Computed values

Compound & Space group & Case & Method & Magnetic moment [μB per atom] \\
\hline
tetragonal Ba₂FeSnO₆ & P4/mmm, tetragonal & -2.25% [001] uniaxial strain, lateral dimensions fixed & DFT (PBE) & 0.37 \\